Within PBE, Fe7Co in P2/m, No. 10 ((100) biaxial strain, ε = -0.8%) is found to have a net spin moment of 2.28 Bohr magnetons per atom.
Within optB86b-vdW, FePtPdNi in Pmmm, No. 47 (-1% [001] uniaxial strain) is found to have a net spin moment of 1.16 Bohr magnetons per atom.
Within PBE, Mn3Fe3SnGe in P-6m2, No. 187 (pressure: 10 GPa) is found to have a net spin moment of 1.28 Bohr magnetons per atom.
Within PBE+U, NaCa2Co3O6 in Fmmm, No. 69 is found to have a net spin moment of 0.00 Bohr magnetons per atom.
Within PBE, barium iron tantalate in P4/mmm, No. 123 is found to have a net spin moment of 0.40 Bohr magnetons per atom.
LuCo3B2 in P6/mmm (on the lattice of LuOs3B2) was studied in PBE, where its net spin moment equals 0.12 Bohr magnetons per atom.
cobalt monosilicide in Pnma, No. 62 was studied in AM05, where its net spin moment equals 0.00 Bohr magnetons per atom.
VMoCl6 in P-31m, No. 162 ((10-10) biaxial strain, ε = +2%) was studied in r2SCAN, where its net spin moment equals 0.62 Bohr magnetons per atom.
Mn3Cd3O8 in C2/m, No. 12 was studied in LDA, where its net spin moment equals 0.76 Bohr magnetons per atom.
MnCoPd3Ni3 in P-4m2 was studied in PBEsol, where its net spin moment equals 1.07 Bohr magnetons per atom.
Rb2VW5O18 in Cmmm, No. 65 was studied in PBE+U, where its net spin moment equals 0.04 Bohr magnetons per atom.
Within r2SCAN, La3CrSnO8 in Cmcm, No. 63 is found to have a net spin moment of 0.08 Bohr magnetons per atom.
Within PBE+U, Li2MnV3O8 in R3m, No. 160 (-1.5% [0001] uniaxial strain) is found to have a net spin moment of 0.57 Bohr magnetons per atom.
CoAgCu2 in C2/m (+3% biaxial strain in the (001) plane, other dimensions held) was studied in PBEsol, where its net spin moment equals 0.41 Bohr magnetons per atom.
rutile iron difluoride in P4_2/mnm, No. 136 was studied in r2SCAN (remark: not the ground state), where its net spin moment equals 1.33 Bohr magnetons per atom. As measured, FeF2 (amorphous) has a saturation moment per atom of 1.3 μB (film, approximate; saturated at high field, below 21 K, magnetization).
Within PBEsol, MnPtPdNi in Pmmm is found to have a net spin moment of 1.16 Bohr magnetons per atom.
Na3MnCPO7 in P21/m (+2% uniaxial strain along [001], other dimensions held) was studied in PBEsol, where its net spin moment equals 0.38 Bohr magnetons per atom.
Within WC, manganomanganic oxide in Fd-3m, No. 227 (pressure: 8 GPa) is found to have a net spin moment of 0.11 Bohr magnetons per atom. Experimentally, Mn3O4 (I41/amd) at ambient pressure has a saturation moment per atom of 0.267 μB (in a field of 10 kOe).
Within PBE, GaCrP in P-62m, No. 189 (+0.8% [1-100] uniaxial strain) is found to have a net spin moment of 0.25 Bohr magnetons per atom.
PtCo2Ni in P3m1, No. 156 was studied in revTPSS, where its net spin moment equals 1.14 Bohr magnetons per atom.
MoCo2 in Fd-3m, No. 227 was studied in r2SCAN+rVV10, where its net spin moment equals 1.34 Bohr magnetons per atom.
Within r2SCAN, Sr2Mn2GeO7 in P-421m is found to have a net spin moment of 0.67 Bohr magnetons per atom.
MnAs2O6 in P-31m, No. 162 was studied in LAK, where its net spin moment equals 0.56 Bohr magnetons per atom.
LaYCo2Ge4 in Immm, No. 71 was studied in PBE, where its net spin moment equals 0.00 Bohr magnetons per atom.